ωB97M-V//ωB97X-D3(BJ) predicts that an intermediate of the gas-phase ligand exchange TaH2Br3 + AlH3 → TaH3Br2 + AlH2Br (singlet, with both the old and the new bonds) (remark: not checked against measurements) has an enthalpy relative to the separated reactants at 298 K of -130.8 kJ mol⁻¹.
r2SCAN-D4//ωB97X-D3(BJ) predicts that the reactant complex of the gas-phase ligand exchange AlHCl2 + AlH3 → AlH2Cl + AlH2Cl (calculated as a singlet) (remark: not checked against measurements) has an enthalpy relative to the separated reactants at 298 K of -136.2 kJ mol⁻¹.
ωB97M-V//ωB97X-D3(BJ) predicts that the entrance-channel complex of the gas-phase GeCl2 + SiCl3 → GeCl + SiCl4 abstraction (multiplicity: doublet) (remark: not checked against measurements) has an enthalpy relative to the separated reactants at 298 K of -105.7 kJ mol⁻¹.
r2SCAN-D4//ωB97X-D3(BJ) gives the reactant complex of the gas-phase abstraction RhH(CO)4 + NH2 → Rh(CO)4 + NH3 (doublet) (remark: not checked against measurements) an enthalpy relative to the separated reactants at 298 K of -8.7 kJ mol⁻¹.
ωB97M-V//ωB97X-D3(BJ) predicts that the product complex of the gas-phase protolysis Ir(CH2CHCHCH2)Cp + N2H4 → Ir(CH2CHCHCH2)(NH2NH) + CpH (calculated as a singlet) (remark: not checked against measurements) has an enthalpy relative to the separated reactants at 298 K of 80.8 kJ mol⁻¹.
PBE0-D3(BJ)//ωB97X-D3(BJ) gives the reactant complex (RC) for IrF6 + (CH3)2NNH2 → Ir(CH3N(CH3)NH)F5 + HF (protolysis, gas phase) (multiplicity = 4) (remark: not checked against measurements; strong spin-orbit coupling is left out) an enthalpy relative to the separated reactants at 298 K of -212.9 kJ mol⁻¹.
PW6B95-D3(BJ)//ωB97X-D3(BJ) gives the reactant complex of the gas-phase abstraction In(CH3)3 + NH2 → In(CH2)(CH3)2 + NH3 (doublet) (remark: not checked against measurements) an enthalpy relative to the separated reactants at 298 K of -69.9 kJ mol⁻¹.
PW6B95-D3(BJ)//ωB97X-D3(BJ) predicts that the reactant complex of the gas-phase protolysis Nb(CH3O)5 + HCl → Nb(CH3O)4Cl + CH3OH (singlet) (remark: not checked against measurements) has an enthalpy relative to the separated reactants at 298 K of -28.4 kJ mol⁻¹.
ωB97M-V//ωB97X-D3(BJ) gives an intermediate of the gas-phase ligand exchange Ru(CH2CHCH2)2(cod) + Al(CH3)3 → Ru(CH2CHCH2)(CH3)(cod) + Al(CH2CHCH2)(CH3)2 (singlet, with both the old and the new bonds; cod: 1,5-cyclooctadiene) (remark: not checked against measurements) an enthalpy relative to the separated reactants at 298 K of 40.7 kJ mol⁻¹.
ωB97M-V//ωB97X-D3(BJ) predicts that the RC of the gas-phase OA reaction Ir(acac)(CO) + PH3 -> IrH(acac)(PH2)(CO) (singlet; acac: acetylacetonate) (remark: not checked against measurements) has an enthalpy relative to the separated reactants at 298 K of -240.4 kJ mol⁻¹.
PBE0-D3(BJ)//ωB97X-D3(BJ) gives an intermediate in the gas-phase ligand-exchange reaction Ti(CH3)Cl3 + AlI3 → Ti(CH3)Cl2I + AlClI2 (singlet state, old and new bonds both present) (remark: not checked against measurements) an enthalpy relative to the separated reactants at 298 K of -62.9 kJ mol⁻¹.
ωB97M-V//ωB97X-D3(BJ) gives the reactant complex of the gas-phase abstraction Ni(tmeda)Cl2 + NH2 → Ni(CH3N(CH3)CH2CHN(CH3)CH3)Cl2 + NH3 (doublet; tmeda: tetramethylethylenediamine) (remark: not checked against measurements; spin-contaminated) an enthalpy relative to the separated reactants at 298 K of -41.8 kJ mol⁻¹.
PW6B95-D3(BJ)//ωB97X-D3(BJ) gives the reactant complex of the gas-phase oxidative addition Co(CO)3 + CH3OH → CoH(CH3O)(CO)3 (doublet) (remark: not checked against measurements) an enthalpy relative to the separated reactants at 298 K of -29.9 kJ mol⁻¹.
ωB97M-V//ωB97X-D3(BJ) gives the reactant-complex minimum on the gas-phase potential energy surface for the oxidative addition CoH(PF3)3 + NH3 → CoH2(NH2)(PF3)3 (calculated as a singlet) (remark: not checked against measurements) an enthalpy relative to the separated reactants at 298 K of -139.1 kJ mol⁻¹.
PBE0-D3(BJ)//ωB97X-D3(BJ) gives the reactant-side complex (gas-phase protolysis, Ta(CH3O)2(CH3)Cl2 + CH3OH → Ta(CH3O)3Cl2 + CH4) (calculated as a singlet) (remark: not checked against measurements) an enthalpy relative to the separated reactants at 298 K of -46.0 kJ mol⁻¹.
PBE0-D3(BJ)//ωB97X-D3(BJ) predicts that the reactant complex of the gas-phase protolysis Ta(NH2)Cl4 + NH3 → Ta(NH2)2Cl3 + HCl (singlet) (remark: not checked against measurements) has an enthalpy relative to the separated reactants at 298 K of -93.8 kJ mol⁻¹.